Au8Ga2Sb(110) (C2/m), 11.2 Å film | HSE06 (remark: doubtful: the cells may differ in a second way, such as a distortion that only some of them made, so their differences needn't come from the stated change) | workfunction: 4.75 eV